First-principles data

At the r2SCAN level, an orthorhombic YPdCd2(130) slab in Cmcm shows a surface energy γ of 1.07 J/m^2.
At the r2SCAN level, monoclinic Ba2Cu5Si4 in C2/m shows a cell volume per atom of 19.7 Å^3/atom.
According to r2SCAN, a hexagonal Ag2P3O9(10-12) slab in P63/mcm has a surface energy γ of 0.39 J/m^2.
At the r2SCAN level, an orthorhombic NbSb3O7(110) slab in C2221 (remark: perhaps lowered by a distortion) shows a surface energy γ of 0.03 J/m^2.
According to r2SCAN, orthorhombic Y11FeAl20O48 in F222 (remark: the magnetic order is undecided) has a net spin moment of 0.06 μ_B/atom.
At the r2SCAN level, orthorhombic Ba2VN3 in Cmce shows an E_f of -1.30 eV atom⁻¹.
At the r2SCAN level, GaAlAsP in R3m shows an E_f of -0.58 eV atom⁻¹.
According to r2SCAN, Sc7Ir2Te2 in Imm2 has an elongation of the Wulff shape of 1.54, a flatness of the Wulff construction of 1.038, a percentage of total facet area from the dominant form in the equilibrium morphology of 43 %, an average surface energy of the equilibrium crystal shape of 0.95 J/m^2, a formation energy of a 5 nm nanoparticle of -0.805 eV atom⁻¹ and a particle sphericity from the Wulff construction of 0.91.
According to r2SCAN, hexagonal TiFe6Ge6 in P6/mmm has a shear modulus of 90 GPa and an elastic modulus of 222 GPa.
At the r2SCAN level, tetragonal Mn6AlGe in P4/mmm (non-spin-polarized) shows a cell volume per atom of 11.1 Å^3/atom.
At the r²SCAN, for its lowest face level, tetragonal Dy5Hg2Bi in I4/mcm shows a specific surface energy of 0.88 J/m^2 and an electron work function of 3.56 eV.
At the r2SCAN level, a rhombohedral In6MoO12(0001) slab in R-3 shows a surface energy γ of 0.72 J/m^2.
According to HSE06, CdAlSbS in I212121 has a cell volume per atom of 26.9 Å^3/atom.
According to r2SCAN, ScRhO3 in Pnma has a crystallographic density D_x of 6.27 g/cm^3, a formation energy ΔE_cp relative to the most competing phases of 22 meV/atom and a cohesive energy (E_coh) of 5.95 eV atom⁻¹.
According to r²SCAN+rVV10, RaTiO3 in R3m has a vertical energy gap from the conduction band edge to the next band up of 0.13 eV, a minimum energy spacing between the highest and second-highest valence bands near the band edge of 0.03 eV, a lowest hole effective mass in any crystal direction of 2.48 mₑ, a largest principal effective mass of holes of 2.72 mₑ, a depth of the highest opposite-spin valence state below the valence band maximum of 0.00 eV and a splitting between the top two valence bands at the VBM of 0.03 eV.
According to r2SCAN, CaGa2As2 in R-3m has a cell volume per atom of 22.9 Å^3/atom.